| formula | symmetry | case | method | ⁶⁷Zn electric quadrupole coupling e²qQ/h [MHz] | local spin population from Voronoi analysis [electrons] |
|---|---|---|---|---|---|
| InGaZnO$_4$ | P2/m | Cr atom occupying a Ga lattice site, Ga and Zn ordered in rows, charge +1, spin 1, about Cs symmetry, nucleus: Zn with 4 O at 1.96 to 2.01 Å, 3.23 Å from the atom with the most spin, mean of 2 alike | PBEsol on HSE06 geometries | -7.44 | 0.004 |
| wurtzite ZnO | P63mc | Ga on Zn's site next to a vacancy of Zn, charge 0, spin 1/2, about C1 symmetry, nucleus: Zn with 4 O at 1.94 to 2.00 Å, 2.0 Å from the atom with the most spin | r2SCAN on HSE06 geometries | 12.9 | 0.011 |